Compound & Space group & Method & Shear modulus G [GPa] & Modulus of elasticity [GPa] \\
\hline
NiW$_2$S$_6$ & P$\bar{3}$m1, No. 164 & r²SCAN+rVV10 & 35 & 87 \\
Li$_2$S & P6$_3$/mmc, No. 194 & r²SCAN+D4 & 26 & 65 \\
Hg$_3$CdTe$_4$ & P$\bar{4}$3m, No. 215 & r²SCAN+rVV10 & 13 & 36 \\
Si$_2$C$_5$ & Pna2$_1$, No. 33 & DFT (PBEsol) & 12 & 29 \\
TlSb$_3$S$_5$ & P2$_1$/c, No. 14 & r²SCAN+rVV10 & 13 & 33 \\
Rb$_2$In$_6$As$_4$Se & Fmm2, No. 42 & r²SCAN+rVV10 & 18 & 47 \\
Mg$_2$RhAs & P6$_3$/mmc, No. 194 & r2SCAN meta-GGA & 46 & 118 \\
Cu$_3$GeO$_4$ & C2/m, No. 12 & r2SCAN meta-GGA & 49 & 131 \\